DFT results

* amorphous form of InGaZnO4, O atom (of a hydroxyl; neighbours Zn at 2.09 Å (which has 5 O), In at 2.18 Å (6 O), Zn at 2.28 Å (4 O); H at 0.972 Å; 0.97 Å from the defect) at interstitial H (charge -1; as a hydroxyl; nearest metals Zn at 2.6 Å, Zn at 2.7 Å, In at 2.7 Å, Ga at 3.1 Å and Ga at 3.3 Å): r2SCAN meta-GGA (remark: such values missed their lab check; a learned potential made the glass; metals trap two of the electrons, and in HSE06 such forms are almost never as stable as charge +1; includes a lasting rearrangement of the glass) ¹⁷O NMR quadrupolar coupling parameter C_Q -6.03 MHz, EFG tensor asymmetry 0.38